Crystal & Symmetry & Case & Functional & Remark & Result \\
\hline
diffusion of the pair of substitutional Ag and a vacancy on Si sites along the (211) twin boundary in C11b MoSi2 & - & - & DFT-PBEsol & not checked against measurements & migration barrier along [1$\bar{2}$0] 2.30 eV; migration barrier along [21$\bar{5}$] 2.30 eV; lowest-direction migration energy relative to bulk 1.50 eV \\
layered hexagonal (held flat) AlN with Zn on 8.33% of the cation sites and Ti on 8.33% of the cation sites & - & clamped to the wurtzite phase's (0001) plane at -2% biaxial strain, one quasi-random Al40Zn4Ti4N48 cell & DFT (LDA) & the same calculation in HSE06 missed its lab check & calculated band gap E$_g$ (counting any defect levels) 1.19 eV \\
CoCl$_2$ adsorbed on (110)-oriented CoAl with Al/Co termination after predeposition of 17.6 Co atoms/nm² & - & 0.91 nm² cell & rev-vdW-DF2 & it may split as it lands & net Bader charge of the adsorbate -0.58 e; adsorption-induced work function shift Δφ 0.11 eV; highest harmonic vibrational frequency of the adsorbate 342 cm-1 \\
amorphous phase of In-Ga-Zn-O with 2:3:1 cation stoichiometry & - & O atom (bonded to 1 In and 2 Ga; 3.90 Å from the defect) at interstitial H (charge -1; as a hydroxyl; nearest metals Zn at 2.3 Å, Ga at 2.5 Å, In at 2.7 Å, In at 3.0 Å and Ga at 3.1 Å) & DFT (r2SCAN) & such values missed their lab check; a learned potential made the glass; it may ionize in a larger cell; metals trap two of the electrons, and in HSE06 such forms are almost never as stable as charge +1; includes a lasting rearrangement of the glass & ¹⁷O quadrupolar coupling constant C_Q 2.85 MHz; EFG asymmetry parameter η 0.86 \\
oxygen interstitial defect in a-In-Ga-O, In/Ga = 2/1 & - & at a site where it rests at charge 0 as a peroxide ion, with O bonded to Ga at 2.07 Å, In at 2.31 Å, In at 2.55 Å, and O bonded to In at 2.14 Å, In at 2.19 Å & DD-PBE0 & a learned potential made the glass; not checked against measurements, and a related check on crystals missed; one site in one model & (0/2-) charge transition level below the CBM 1.13 eV \\
t-ZrO$_2$:Pr (P42/nmc) with 12.5% Pr on the cation sublattice and 3.12% charge-compensating V_O on the O sublattice & - & stress-free, one quasi-random Zr28Pr4O62 cell & hybrid DFT (HSE06) & not checked against measurements; 4f levels left out & calculated band gap E$_g$ (counting any defect levels) 5.50 eV \\
monoclinic ZrO$_2$($\bar{1}$11), bare & - & reaction Zr(NMe2)4 → Zr(NMe2)3* + NMe2* (dissociative adsorption), 1.33 nm² cell & RPBE//r2SCAN+rVV10 & not checked against measurements; other bonds change too & reaction energy ΔE (separated reactants → product) 0.40 eV \\
second transition state in the aqueous oxidation of the Si-C bond of Si(OH)F2-CH3 (a cluster model of a low-k organosilicate) by H2O2 with F⁻ & - & 3 further explicit waters, etchant at 1 mol/L, its parts already together, multistep oxidation; at this point: C-O forms, Si-C breaks, O-O breaks and H transfer & B3LYP-D4/C-PCM & - & length of the Si–C bond to the leaving group 2.021 Å; unsigned wavenumber of the imaginary mode 632 cm-1 \\
amorphous Ga-Zn mixed oxide with a molar Ga-to-Zn ratio of 2:1 & - & Zn atom (bonded to 4 O; 3.89 Å from the defect) at interstitial H (charge -1; as H on metal; nearest metals Ga at 1.6 Å, Zn at 1.9 Å, Ga at 3.0 Å, Ga at 3.3 Å and Ga at 3.6 Å) & DFT (r2SCAN) & not checked against measurements; a learned potential made the glass; usually not the lowest form at this charge; includes a lasting rearrangement of the glass; without the cell's charged background, about 0.2 eV higher per unit of positive charge; with the core hole its sign may differ & initial-state Zn 1s core-level shift (CLS) from the mean Zn binding energy in the defect-free film -0.43 eV; Zn 1s binding energy shift without final-state effects, relative to the same atom in the absence of the defect 0.06 eV \\
α-alumina & - & La substitutional on Al adjacent to an O vacancy, charge +1, spin 1/2, about C1 symmetry, nucleus: O with 4 Al at 1.85 to 1.98 Å, 1.95 Å from the atom with the most spin & hybrid DFT (HSE06) & - & oxygen-17 hyperfine interaction tensor eigenvalue closest to zero -44.7 MHz; ¹⁷O principal hyperfine coupling constant (middle by magnitude) -44.8 MHz; ¹⁷O HFC principal value A$_{ii}$ (greatest in magnitude) -66.9 MHz; core contribution to the ¹⁷O Fermi contact term 5.09 MHz \\
amorphous Ga-Zn oxide (Ga:Zn = 1:5) & - & Zn atom (bonded to 4 O; 3.97 Å from the defect) at interstitial H (charge +1; as a hydroxyl; nearest metals Zn at 2.4 Å, Ga at 2.5 Å, Zn at 2.6 Å, Zn at 2.6 Å and Zn at 2.8 Å) & DFT (r2SCAN) & not checked against measurements; a learned potential made the glass; includes a lasting rearrangement of the glass; without the cell's charged background, about 0.2 eV higher per unit of positive charge; with the core hole its sign may differ & initial-state Zn 1s core-level shift (CLS) from the mean Zn binding energy in the defect-free film -0.34 eV; Zn 1s binding energy shift without final-state effects, relative to the same atom in the absence of the defect -0.13 eV \\
β-Si3N4(0001) with 6.0 NH2 and 6.0 NH per nm² & - & etch step (*N)2(*NH)SiCl + Cl2(g) → (*N)(*NH)SiCl2 + *NCl (Cl2 breaking the Si-N back bond (to *N)), 1.50 nm² cell & HSE06-D3(BJ)//r2SCAN+rVV10 & not checked against measurements & E$_{ads}$ of the reactant (negative if bound) -0.56 eV; product energy relative to the separated reactants 3.00 eV; energy of reaction from isolated reactants to product at the most favorable site sampled 2.45 eV \\
amorphous Ga-Zn mixed oxide with a molar Ga-to-Zn ratio of 1:2 & - & Zn atom (bonded to 4 O; 3.30 Å from the defect) at an O vacancy holding one H (charge -1; as H on metal; the missing O was bonded to 4 Zn; nearest metals Zn at 1.7 Å, Zn at 2.0 Å, Zn at 2.3 Å, Zn at 2.7 Å and Zn at 3.3 Å) & HSE06 on r2SCAN geometries & such values missed their lab check; a learned potential made the glass; it may ionize in a larger cell; metals trap two of the electrons, and in HSE06 such forms are almost never as stable as charge +1; includes a lasting rearrangement of the glass & ⁶⁷Zn quadrupole coupling constant (C_Q) 27.0 MHz \\
single zirconium atom on the (100) face of palladium & - & - & DFT-PBEsol & the same calculation in r2SCAN+rVV10 missed its lab check on barriers & hopping diffusion barrier E$_{hop}$ along the lowest-barrier direction 1.263 eV; activation barrier for atomic exchange between the adatom and the surface layer 0.591 eV \\
Ga$_2$O$_3$ with an amorphous structure & - & O atom (bonded to 3 Ga at 1.82 to 1.95 Å) (the lower in coupling of 2 such), defect-free, quenched sample 8 & HSE06 on r2SCAN geometries & such values missed their lab check; a learned potential made the glass & ¹⁷O quadrupolar coupling constant C_Q 4.92 MHz \\
GaN (gallium nitride) & - & Cd substitutional on Ga adjacent to a Mn substitutional on Ga, charge +1, spin 1, about Cs symmetry, nucleus: Ga with 4 N at 1.92 to 2.02 Å, 3.19 Å from the atom with the most spin, mean of 2 alike & hybrid DFT (HSE06) & the isotropic part lacks core polarization & isotropic hf interaction constant a of ⁶⁹Ga 27.7 MHz; anisotropic part (A∥ − a$_{iso}$)/2 of the ⁶⁹Ga hyperfine interaction 1.91 MHz \\
the reactant complex of the gas-phase ligand exchange InH(CH3)2 + BH3 → InH2(CH3) + BH2CH3 & - & singlet & ωB97X-D3(BJ) & - & relative entropy at 298 K and 1 bar (vs. separated reactants) -143.7 J/(mol K); d(In–B) of the additional bond between the reactants 2.41 Å; bond order (Mayer) of the additional In···B bonding interaction between the reactants 0.31; d(H–B) of the additional bond between the reactants 1.28 Å; bond order (Mayer) of the additional H···B bonding interaction between the reactants 0.65; q$_{Hirshfeld}$ (first reactant fragment) 0.31 e \\
diffusion of C along the Ru(0001)–TiN(111) coincidence boundary, TiN being Ti-terminated & - & matched at 16:13 surface cells, rotated by 13.9°, TiN strained by 0.3% and 0.3% & DFT-PBEsol & the same calculation in r2SCAN missed its lab check; an idealized interface & C_i migration barrier, [2$\bar{1}$$\bar{1}$0] direction 2.58 eV; C_i migration barrier, [01$\bar{1}$0] direction 2.58 eV \\
hexagonal lanthanum oxide & - & Ge substitutional on La, net spin 1 μB at charge 0 and 0 μB at charge -1, in a metastable form at charge 0 & DD-r2SCAN & one charge is never the lowest (negative U) & (0/1-) charge transition level above the VBM 2.94 eV; (0/1-) charge transition level below the CBM 3.09 eV \\
pristine monoclinic HfO$_2$(001) & - & Cl atom (bonded to 2 Hf of the surface) of reacted TaCl5 (split into Cl4Ta (on Hf and O) and Cl (on Hf)), coverage 0.95 per nm² & HSE06 ΔSCF on r2SCAN+rVV10 geometries & its lab check passed, but had no case like this; the surface is metastable, as it has a lower form; other products may be lower & Cl 2p3/2 BE (vs. E$_{vac}$ of the adsorbate-free surface, one-point calibration to experiment) 204.36 eV \\
a 6-layer stack of MoS2 in AbA CaC AbA BcB CaC AbA stacking & - & sites lettered from the bottom, anions in capitals & r2SCAN+rVV10 & not checked against measurements & site-averaged electrostatic potential difference φ_2 − φ_1 (layers indexed bottom to top) 61.4 mV; interlayer charge transfer (electrons moving from layer 1 up to layer 2) -1.80 ×10¹² cm⁻²; site-averaged electrostatic potential difference φ_3 − φ_2 (layers indexed bottom to top) -55.0 mV; interlayer charge transfer (electrons moving from layer 2 up to layer 3) 1.78 ×10¹² cm⁻²; site-averaged electrostatic potential difference φ_4 − φ_3 (layers indexed bottom to top) -56.5 mV; interlayer charge transfer (electrons moving from layer 3 up to layer 4) 1.77 ×10¹² cm⁻² \\
TaN (tantalum nitride) & P$\bar{6}$2m & Al substitutional on Ta, the lowest of the inequivalent sites & DFT (r2SCAN) & not checked against measurements; may not be converged with the cell's size & dissolution energy of Al with elemental bulk Al and Ta as reference states 1.43 eV \\
reaction Ru(C2H5)Cp(CO)2(g) + 71/12 O3(g) → Ru(s) + 9 CO2(g) + 13/4 H2(g) + 7/4 H2O(g) & - & - & ωB97M(2) with measured sublimation enthalpies & the same calculation in ωB97M-V missed its lab check & heat of reaction at 298 K (ΔH) -48.76 eV \\
decomposition of adsorbed SiH$_2$F to adsorbed SiHF and adsorbed H on silicon-terminated HfSi(210) (indexed with b < c < a) & - & - & RPBE//rev-vdW-DF2 & - & energy barrier for the surface reaction from the adsorbed initial state 0.27 eV \\